{"compound": "cristobalite-type boron arsenate", "system": "+1.5% equibiaxial strain in (001)", "method": "PET-OMat-S (machine-learned potential)", "E_strain [meV per atom]": 1.132, "average in-plane stress (tensile positive) [GPa]": 1.010}
{"compound": "KSn2AsBr2", "space_group": "P-6m2", "system": "shear strain of +2.4% between the [0001] and [11-20] directions", "method": "PET-MAD-S 1.6 (machine-learned potential)", "E_strain [meV per atom]": 1.136, "tangential stress [GPa]": 0.492}
{"compound": "ordered Cd0.5Hg0.5Se", "space_group": "P-4m2", "system": "-0.5% equibiaxial strain in (001)", "method": "SevenNet-l3i5+D3(BJ) (machine-learned potential)", "E_strain [meV per atom]": 0.148, "average in-plane stress (tensile positive) [GPa]": -0.162}
{"compound": "PbCdSSe", "space_group": "R3m", "system": "uniaxial strain ε = +1% along [0001]", "method": "DFT (PBEsol)", "E_strain [meV per atom]": 0.444, "σ (uniaxial, tension positive) [GPa]": 0.590}
{"compound": "CaMnTe2", "space_group": "C2/m", "system": "uniaxial strain ε = -1.5% along [010]", "method": "SevenNet-l3i5 (machine-learned potential)", "E_strain [meV per atom]": 1.053, "σ (uniaxial, tension positive) [GPa]": -0.783}
{"compound": "SiO2 (silicon(IV) oxide)", "space_group": "I4_1/amd", "system": "(100) plane strained biaxially by +4.5%, remaining dimensions unchanged", "method": "DFT (PBEsol)", "E_strain [meV per atom]": 53.47, "average in-plane stress (tensile positive) [GPa]": 20.31}
{"compound": "Na3As (trisodium arsenide)", "space_group": "Fm-3m", "system": "uniaxial strain ε = -1.5% along [110]", "method": "DFT (r2SCAN)", "E_strain [meV per atom]": 0.571, "σ (uniaxial, tension positive) [GPa]": -0.539}
{"compound": "ZrMo2N3", "space_group": "P6_322", "system": "+1.2% equibiaxial strain in (11-20)", "method": "PET-OMat-S (machine-learned potential)", "E_strain [meV per atom]": 5.152, "average in-plane stress (tensile positive) [GPa]": 6.207}
{"compound": "MnCoNi6", "space_group": "Pmm2", "system": "uniaxial strain ε = +4.5% along [001]", "method": "PET-OMat-S (machine-learned potential)", "E_strain [meV per atom]": 15.02, "σ (uniaxial, tension positive) [GPa]": 9.447}
{"compound": "In2GaPSb2", "space_group": "Imm2", "system": "shear strain of +3.6% between the [100] and [001] directions", "method": "PET-OMat-S (machine-learned potential)", "E_strain [meV per atom]": 4.091, "tangential stress [GPa]": 1.186}
{"compound": "Rb2Ca2AsSb", "space_group": "P4mm", "system": "+0.5% equibiaxial strain in (001)", "method": "DFT (PBEsol)", "E_strain [meV per atom]": 0.166, "average in-plane stress (tensile positive) [GPa]": 0.173}
{"compound": "YSc2AlN4", "space_group": "P2/m", "system": "-1.5% uniaxial strain along [010]", "method": "DFT (PBEsol)", "E_strain [meV per atom]": 2.856, "σ (uniaxial, tension positive) [GPa]": -5.295}
{"compound": "In3GaP3As", "space_group": "R3m", "system": "+1% equibiaxial strain in (0001)", "method": "GFN1-xTB (tight binding)", "E_strain [meV per atom]": 1.820, "average in-plane stress (tensile positive) [GPa]": 1.118}
{"compound": "GeSiO4", "space_group": "P21", "system": "-0.5% biaxial strain in the (001) plane", "method": "DFT (PBEsol)", "E_strain [meV per atom]": 0.102, "average in-plane stress (tensile positive) [GPa]": -0.238}
{"compound": "Ge2Sb4Se3Te5", "space_group": "R3m", "system": "+0.75% biaxial strain in the (0001) plane", "method": "rev-vdW-DF2", "E_strain [meV per atom]": 0.732, "average in-plane stress (tensile positive) [GPa]": 0.550}
{"compound": "YPb2TaO6", "space_group": "Amm2", "system": "+4.5% uniaxial deformation along [010], cell otherwise fixed", "method": "PET-OMAD-S (machine-learned potential)", "E_strain [meV per atom]": 12.97, "σ (uniaxial, tension positive) [GPa]": 5.738}
{"compound": "In3Ga2AlN6", "space_group": "P3m1", "system": "uniaxial strain ε = -3% along [11-20]", "method": "DFT (PBEsol)", "E_strain [meV per atom]": 7.801, "σ (uniaxial, tension positive) [GPa]": -6.220}
{"compound": "Sr2BiTaO6", "space_group": "R-3", "system": "(0001) plane strained biaxially by +3%, remaining dimensions unchanged", "method": "DFT (PBEsol)", "E_strain [meV per atom]": 25.51, "average in-plane stress (tensile positive) [GPa]": 8.876}
{"compound": "PdTaNbS6", "system": "2D sheet, biaxial in-plane strain ε = +4%", "method": "SevenNet-0 (machine-learned potential)", "E_strain [meV per atom]": 28.25, "average in-plane stress (tensile positive) [N/m]": 3.172}
{"compound": "CoPtNi6Si4", "space_group": "Pm", "system": "uniaxial strain ε = +1.6% along [010]", "method": "MACE-MPA-0 (machine-learned potential)", "E_strain [meV per atom]": 1.806, "σ (uniaxial, tension positive) [GPa]": 3.198}
{"compound": "InGaZnO4 (indium gallium zinc oxide)", "space_group": "R3m", "system": "+2.4% equibiaxial strain in (0001)", "method": "PET-OMAD-S (machine-learned potential)", "E_strain [meV per atom]": 10.31, "average in-plane stress (tensile positive) [GPa]": 5.611}
{"compound": "MoAl12", "space_group": "Im-3", "system": "shear strain of +0.75% between the [110] and [001] directions", "method": "PET-OMat-S (machine-learned potential)", "E_strain [meV per atom]": 0.143, "tangential stress [GPa]": 0.369}
{"compound": "Ruddlesden–Popper SRO327", "space_group": "I4/mmm", "system": "-0.75% equibiaxial strain in (100)", "method": "PET-OMat-S (machine-learned potential)", "E_strain [meV per atom]": 1.190, "average in-plane stress (tensile positive) [GPa]": -1.896}
{"compound": "IrRh2Co9", "space_group": "P-62m", "system": "+2.25% equibiaxial strain in (0001)", "method": "MACE-MPA-0 (machine-learned potential)", "E_strain [meV per atom]": 16.58, "average in-plane stress (tensile positive) [GPa]": 9.271}
{"compound": "Cu2InGaSe4", "space_group": "I-4", "system": "+3% uniaxial strain along [001]", "method": "PET-OMat-S (machine-learned potential)", "E_strain [meV per atom]": 2.735, "σ (uniaxial, tension positive) [GPa]": 1.258}
{"compound": "MnCo4Ni3", "space_group": "P-4m2", "system": "-0.8% biaxial strain in the (100) plane", "method": "MEAM (force field)", "E_strain [meV per atom]": 1.110, "average in-plane stress (tensile positive) [GPa]": -2.020}
{"compound": "TaW3S8", "space_group": "Cm", "system": "+2% equibiaxial strain in (100)", "method": "DFT-LDA", "E_strain [meV per atom]": 12.35, "average in-plane stress (tensile positive) [GPa]": 5.787}
{"compound": "rutile TiO2", "space_group": "P42/mnm", "system": "+3% biaxial strain in the (100) plane", "method": "optB86b-vdW", "E_strain [meV per atom]": 18.08, "average in-plane stress (tensile positive) [GPa]": 9.559}
{"compound": "HfSi2O6", "space_group": "C222", "system": "shear strain of +3.6% between the [100] and [001] directions", "method": "DFT (PBE)", "E_strain [meV per atom]": 1.199, "tangential stress [GPa]": 0.673}
{"compound": "SnGeSi2O8", "space_group": "Imm2", "system": "+1% biaxial strain in the (001) plane", "method": "rigid-ion Morse (force field)", "E_strain [meV per atom]": 2.474, "average in-plane stress (tensile positive) [GPa]": 4.099}
{"compound": "elemental silicon clathrate VIII", "system": "uniaxial strain ε = +1.2% along [001]", "method": "SevenNet-l3i5 (machine-learned potential)", "E_strain [meV per atom]": 0.946, "σ (uniaxial, tension positive) [GPa]": 1.121}
{"compound": "MnPd2", "space_group": "Pnma", "system": "+2% equibiaxial strain in (001)", "method": "MACE-MPA-0 (machine-learned potential)", "E_strain [meV per atom]": 8.445, "average in-plane stress (tensile positive) [GPa]": 4.247}